{"compound": "H at an interstitial site in a-In2O3", "system": "independent structural model 4 with 180 atoms", "method": "r2SCAN + transition-state theory", "remark": "a learned potential made the glass; the activation energy is too high, to judge by measurements", "log10 of the defect diffusion coefficient in cm²/s for charge state +1 at 100 °C": -18.3, "log10 of the defect diffusion coefficient in cm²/s for charge state +1 at 200 °C": -14.7, "log10 of the defect diffusion coefficient in cm²/s for charge state +1 at 300 °C": -12.3, "log10 of the defect diffusion coefficient in cm²/s for charge state +1 at 400 °C": -10.6}
{"compound": "interstitial H in a-InGaZnO4 cooled at a rate of 270 K ps⁻¹", "system": "averaged over samples", "method": "HSE06 + transition-state theory with r2SCAN prefactors", "remark": "a learned potential made the glass; the activation energy is too high, to judge by measurements", "log10 of the defect diffusion coefficient in cm²/s for charge state +1 at 100 °C": -19.1, "log10 of the defect diffusion coefficient in cm²/s for charge state +1 at 200 °C": -15.3, "log10 of the defect diffusion coefficient in cm²/s for charge state +1 at 300 °C": -12.9, "log10 of the defect diffusion coefficient in cm²/s for charge state +1 at 400 °C": -11.2}
{"compound": "vacant O site in amorphous In–Ga oxide (In:Ga = 3:1)", "system": "averaged over samples", "method": "HISS + transition-state theory with r2SCAN prefactors", "remark": "a learned potential made the glass; not checked against measurements", "log10 of the defect diffusion coefficient in cm²/s for charge state +2 at 100 °C": -22.8, "log10 of the defect diffusion coefficient in cm²/s for charge state +2 at 200 °C": -18.1, "log10 of the defect diffusion coefficient in cm²/s for charge state +2 at 300 °C": -15.2, "log10 of the defect diffusion coefficient in cm²/s for charge state +2 at 400 °C": -13.1}
{"compound": "interstitial hydrogen in amorphous indium gallium zinc oxide (In:Ga:Zn = 1:3:6)", "system": "independent structural model 7 with 154 atoms", "method": "HSE06 (relaxed in HSE06) + transition-state theory with r2SCAN prefactors", "remark": "a learned potential made the glass; the activation energy is too high, to judge by measurements", "log10 of the defect diffusion coefficient in cm²/s for charge state +1 at 100 °C": -16.7, "log10 of the defect diffusion coefficient in cm²/s for charge state +1 at 200 °C": -13.5, "log10 of the defect diffusion coefficient in cm²/s for charge state +1 at 300 °C": -11.3, "log10 of the defect diffusion coefficient in cm²/s for charge state +1 at 400 °C": -9.8}
{"compound": "interstitial hydrogen in amorphous indium gallium zinc oxide (In:Ga:Zn = 5:1:6)", "system": "independent structural model 3 with 162 atoms", "method": "HSE06 + transition-state theory with r2SCAN prefactors", "remark": "a learned potential made the glass; the activation energy is too high, to judge by measurements", "log10 of the defect diffusion coefficient in cm²/s for charge state +1 at 100 °C": -18.2, "log10 of the defect diffusion coefficient in cm²/s for charge state +1 at 200 °C": -14.5, "log10 of the defect diffusion coefficient in cm²/s for charge state +1 at 300 °C": -12.2, "log10 of the defect diffusion coefficient in cm²/s for charge state +1 at 400 °C": -10.6}
{"compound": "an O vacancy in amorphous In-Ga oxide (In:Ga = 1:2)", "system": "180-atom sample no. 7", "method": "HSE06 + transition-state theory with r2SCAN prefactors", "remark": "a learned potential made the glass; not checked against measurements", "log₁₀(D / cm² s⁻¹) at 100 °C for EF = E_CBM, including trapping at q = 0": -27.5, "log₁₀(D / cm² s⁻¹) at 200 °C for EF = E_CBM, including trapping at q = 0": -21.9, "log₁₀(D / cm² s⁻¹) at 300 °C for EF = E_CBM, including trapping at q = 0": -18.3, "log₁₀(D / cm² s⁻¹) at 400 °C for EF = E_CBM, including trapping at q = 0": -15.7}
{"compound": "an O vacancy in amorphous In-Zn oxide (In:Zn = 1:1)", "system": "162-atom sample no. 7", "method": "HSE06 (relaxed in HSE06) + transition-state theory with r2SCAN prefactors", "remark": "a learned potential made the glass; not checked against measurements; corrected for the glass's own relaxation", "log10 of the defect diffusion coefficient in cm²/s for charge state +2 at 100 °C": -19.7, "log10 of the defect diffusion coefficient in cm²/s for charge state +2 at 200 °C": -15.8, "log10 of the defect diffusion coefficient in cm²/s for charge state +2 at 300 °C": -13.3, "log10 of the defect diffusion coefficient in cm²/s for charge state +2 at 400 °C": -11.6}
{"compound": "vacant O site in amorphous In–Zn oxide (In:Zn = 2:1)", "system": "independent structural model 8 with 168 atoms", "method": "DD-PBE0 + transition-state theory with r2SCAN prefactors", "remark": "a learned potential made the glass; not checked against measurements; the highest saddle's energy is only estimated; corrected for the glass's own relaxation", "log10 of the defect diffusion coefficient in cm²/s for charge state +2 at 100 °C": -21.8, "log10 of the defect diffusion coefficient in cm²/s for charge state +2 at 200 °C": -17.0, "log10 of the defect diffusion coefficient in cm²/s for charge state +2 at 300 °C": -13.9, "log10 of the defect diffusion coefficient in cm²/s for charge state +2 at 400 °C": -11.8}
{"compound": "interstitial hydrogen in amorphous indium gallium zinc oxide (In:Ga:Zn = 2:1:1)", "system": "independent structural model 1 with 171 atoms", "method": "HSE06 + transition-state theory with r2SCAN prefactors", "remark": "a learned potential made the glass; the activation energy is too high, to judge by measurements", "log10 of the defect diffusion coefficient in cm²/s for charge state +1 at 100 °C": -16.0, "log10 of the defect diffusion coefficient in cm²/s for charge state +1 at 200 °C": -12.8, "log10 of the defect diffusion coefficient in cm²/s for charge state +1 at 300 °C": -10.8, "log10 of the defect diffusion coefficient in cm²/s for charge state +1 at 400 °C": -9.3}
{"compound": "O vacancy in amorphous In–Ga–Zn–O with a cation ratio In:Ga:Zn of 4:2:3", "system": "independent structural model 3 with 168 atoms", "method": "DD-PBE0 + transition-state theory with r2SCAN prefactors", "remark": "a learned potential made the glass; not checked against measurements; corrected for the glass's own relaxation", "log₁₀(D / cm² s⁻¹) at 100 °C for EF = E_CBM, including trapping at q = 0": -23.5, "log₁₀(D / cm² s⁻¹) at 200 °C for EF = E_CBM, including trapping at q = 0": -18.8, "log₁₀(D / cm² s⁻¹) at 300 °C for EF = E_CBM, including trapping at q = 0": -15.7, "log₁₀(D / cm² s⁻¹) at 400 °C for EF = E_CBM, including trapping at q = 0": -13.4}
{"compound": "an O vacancy in amorphous In-Ga-Zn oxide (In:Ga:Zn = 3:1:1)", "system": "168-atom sample no. 6", "method": "DD-PBE0 + transition-state theory with r2SCAN prefactors", "remark": "a learned potential made the glass; not checked against measurements", "log₁₀(D / cm² s⁻¹) at 300 °C for EF = E_CBM, including trapping at q = 0": -15.2, "log₁₀(D / cm² s⁻¹) at 400 °C for EF = E_CBM, including trapping at q = 0": -12.9}
{"compound": "vacant O site in amorphous In–Ga oxide (In:Ga = 1:5)", "system": "independent structural model 2 with 180 atoms", "method": "HSE06 (relaxed in HSE06) + transition-state theory with r2SCAN prefactors", "remark": "a learned potential made the glass; not checked against measurements", "log₁₀(D / cm² s⁻¹) at 100 °C for EF = E_CBM, including trapping at q = 0": -25.2, "log₁₀(D / cm² s⁻¹) at 200 °C for EF = E_CBM, including trapping at q = 0": -20.1, "log₁₀(D / cm² s⁻¹) at 300 °C for EF = E_CBM, including trapping at q = 0": -16.8, "log₁₀(D / cm² s⁻¹) at 400 °C for EF = E_CBM, including trapping at q = 0": -14.5}
{"compound": "H interstitial in amorphous Ga-Zn-O (Ga:Zn = 1:2)", "system": "independent structural model 6 with 156 atoms", "method": "HSE06 + transition-state theory with r2SCAN prefactors", "remark": "a learned potential made the glass; the activation energy is too high, to judge by measurements; a lower path may be missing", "log10 of the defect diffusion coefficient in cm²/s for charge state +1 at 100 °C": -17.1, "log10 of the defect diffusion coefficient in cm²/s for charge state +1 at 200 °C": -13.6, "log10 of the defect diffusion coefficient in cm²/s for charge state +1 at 300 °C": -11.3, "log10 of the defect diffusion coefficient in cm²/s for charge state +1 at 400 °C": -9.7}
{"compound": "interstitial hydrogen in amorphous indium gallium zinc oxide (In:Ga:Zn = 3:1:2)", "system": "independent structural model 5 with 168 atoms", "method": "HISS + transition-state theory with r2SCAN prefactors", "remark": "a learned potential made the glass; the activation energy is too high, to judge by measurements", "log10 of the defect diffusion coefficient in cm²/s for charge state +1 at 100 °C": -17.5, "log10 of the defect diffusion coefficient in cm²/s for charge state +1 at 200 °C": -14.1, "log10 of the defect diffusion coefficient in cm²/s for charge state +1 at 300 °C": -11.9, "log10 of the defect diffusion coefficient in cm²/s for charge state +1 at 400 °C": -10.3}
{"compound": "H interstitial in amorphous In-Ga-O (In:Ga = 1:1)", "system": "averaged over samples", "method": "HSE06 (relaxed in HSE06) + transition-state theory with r2SCAN prefactors", "remark": "a learned potential made the glass; the activation energy is too high, to judge by measurements", "log₁₀(D / cm² s⁻¹) at 100 °C for EF = E_CBM, including trapping at q = -1": -20.2, "log₁₀(D / cm² s⁻¹) at 200 °C for EF = E_CBM, including trapping at q = -1": -16.1, "log₁₀(D / cm² s⁻¹) at 300 °C for EF = E_CBM, including trapping at q = -1": -13.4, "log₁₀(D / cm² s⁻¹) at 400 °C for EF = E_CBM, including trapping at q = -1": -11.6}
{"compound": "O vacancy in amorphous In–Ga–Zn–O with a cation ratio In:Ga:Zn of 1:1:2", "system": "independent structural model 6 with 162 atoms", "method": "HSE06 + transition-state theory with r2SCAN prefactors", "remark": "a learned potential made the glass; not checked against measurements", "log₁₀(D / cm² s⁻¹) at 100 °C for EF = E_CBM, including trapping at q = 0": -15.9, "log₁₀(D / cm² s⁻¹) at 200 °C for EF = E_CBM, including trapping at q = 0": -12.9, "log₁₀(D / cm² s⁻¹) at 300 °C for EF = E_CBM, including trapping at q = 0": -10.9, "log₁₀(D / cm² s⁻¹) at 400 °C for EF = E_CBM, including trapping at q = 0": -9.6}
{"compound": "an O vacancy in amorphous Ga-Zn oxide (Ga:Zn = 5:1)", "system": "174-atom sample no. 8", "method": "HSE06 (relaxed in HSE06) + transition-state theory with r2SCAN prefactors", "remark": "a learned potential made the glass; not checked against measurements", "log₁₀(D / cm² s⁻¹) at 100 °C for EF = E_CBM, including trapping at q = 0": -32.2, "log₁₀(D / cm² s⁻¹) at 200 °C for EF = E_CBM, including trapping at q = 0": -25.6, "log₁₀(D / cm² s⁻¹) at 300 °C for EF = E_CBM, including trapping at q = 0": -21.4, "log₁₀(D / cm² s⁻¹) at 400 °C for EF = E_CBM, including trapping at q = 0": -18.4}
{"compound": "vacant O site in amorphous Ga2O3", "system": "averaged over samples", "method": "DD-PBE0 + transition-state theory with r2SCAN prefactors", "remark": "a learned potential made the glass; not checked against measurements", "log₁₀(D / cm² s⁻¹) at 100 °C for EF = E_CBM, including trapping at q = 0": -47.1, "log₁₀(D / cm² s⁻¹) at 200 °C for EF = E_CBM, including trapping at q = 0": -37.3, "log₁₀(D / cm² s⁻¹) at 300 °C for EF = E_CBM, including trapping at q = 0": -30.9, "log₁₀(D / cm² s⁻¹) at 400 °C for EF = E_CBM, including trapping at q = 0": -26.4}
{"compound": "interstitial H in amorphous In-Ga-Zn oxide (In:Ga:Zn = 10:1:1)", "system": "177-atom sample no. 1", "method": "HSE06 (relaxed in HSE06) + transition-state theory with r2SCAN prefactors", "remark": "a learned potential made the glass; the activation energy is too high, to judge by measurements", "log10 of the defect diffusion coefficient in cm²/s for charge state +1 at 100 °C": -23.6, "log10 of the defect diffusion coefficient in cm²/s for charge state +1 at 200 °C": -18.7, "log10 of the defect diffusion coefficient in cm²/s for charge state +1 at 300 °C": -15.5, "log10 of the defect diffusion coefficient in cm²/s for charge state +1 at 400 °C": -13.3}
{"compound": "interstitial hydrogen in amorphous indium gallium tin oxide (In:Ga:Sn = 4:1:1)", "system": "independent structural model 1 with 155 atoms", "method": "HSE06 (relaxed in HSE06) + transition-state theory with r2SCAN prefactors", "remark": "a learned potential made the glass; the activation energy is too high, to judge by measurements", "log10 of the defect diffusion coefficient in cm²/s for charge state +1 at 100 °C": -19.5, "log10 of the defect diffusion coefficient in cm²/s for charge state +1 at 200 °C": -15.8, "log10 of the defect diffusion coefficient in cm²/s for charge state +1 at 300 °C": -13.4, "log10 of the defect diffusion coefficient in cm²/s for charge state +1 at 400 °C": -11.7}
{"compound": "vacant O site in amorphous Ga–Zn oxide (Ga:Zn = 1:5)", "system": "averaged over samples", "method": "HSE06 + transition-state theory with r2SCAN prefactors", "remark": "a learned potential made the glass; not checked against measurements", "log10 of the defect diffusion coefficient in cm²/s for charge state +2 at 100 °C": -21.9, "log10 of the defect diffusion coefficient in cm²/s for charge state +2 at 200 °C": -17.6, "log10 of the defect diffusion coefficient in cm²/s for charge state +2 at 300 °C": -14.7, "log10 of the defect diffusion coefficient in cm²/s for charge state +2 at 400 °C": -12.8}
{"compound": "O vacancy in amorphous In–Ga–Zn–O with a cation ratio In:Ga:Zn of 3:2:1", "system": "independent structural model 3 with 174 atoms", "method": "HSE06 (relaxed in HSE06) + transition-state theory with r2SCAN prefactors", "remark": "a learned potential made the glass; not checked against measurements; corrected for the glass's own relaxation", "log10 of the defect diffusion coefficient in cm²/s for charge state +2 at 100 °C": -17.5, "log10 of the defect diffusion coefficient in cm²/s for charge state +2 at 200 °C": -14.3, "log10 of the defect diffusion coefficient in cm²/s for charge state +2 at 300 °C": -12.2, "log10 of the defect diffusion coefficient in cm²/s for charge state +2 at 400 °C": -10.7}
{"compound": "an O vacancy in amorphous In-Zn oxide (In:Zn = 1:3)", "system": "153-atom sample no. 7", "method": "HSE06 (relaxed in HSE06) + transition-state theory with r2SCAN prefactors", "remark": "a learned potential made the glass; not checked against measurements; corrected for the glass's own relaxation", "log₁₀(D / cm² s⁻¹) at 400 °C for EF = E_CBM, including trapping at q = 0": -11.1}
{"compound": "interstitial hydrogen in amorphous indium gallium zinc oxide (In:Ga:Zn = 1:2:1)", "system": "independent structural model 5 with 171 atoms", "method": "HISS + transition-state theory with r2SCAN prefactors", "remark": "a learned potential made the glass; the activation energy is too high, to judge by measurements", "log₁₀(D / cm² s⁻¹) at 100 °C for EF = E_CBM, including trapping at q = -1": -24.7, "log₁₀(D / cm² s⁻¹) at 200 °C for EF = E_CBM, including trapping at q = -1": -19.6, "log₁₀(D / cm² s⁻¹) at 300 °C for EF = E_CBM, including trapping at q = -1": -16.3, "log₁₀(D / cm² s⁻¹) at 400 °C for EF = E_CBM, including trapping at q = -1": -14.0}